First-principles data

1. Ta4WC5 [R-3m], -1.5% biaxial strain in the (0001) plane: MACE-MPA-0 (machine-learned potential) energy relative to the unstrained cell 9.472 meV/atom, mean in-plane stress, positive in tension -9.334 GPa
2. rhombohedral cobalt(II) oxide [R3m], -3% biaxial strain in (0001), no Poisson relaxation: GGA-PBEsol calculated band gap 0.00 eV
3. ScAg2In [Fm-3m], on the lattice of ScAg2Al: revPBE density of states within about 0.2 eV of the Fermi level 0.371 states/eV per atom, mean Fermi velocity 6.246 10⁵ m/s
4. orthorhombic Cd3Ga2Pt3 [Pmm2]: GGA-PBEsol density 13.06 g/cm³, mean distance to the nearest neighbour 2.729 Å, lattice constant a 4.311 Å, lattice constant b 5.800 Å, lattice constant c 5.399 Å, mean distance from the Ga site to its 12 nearest neighbours 2.889 Å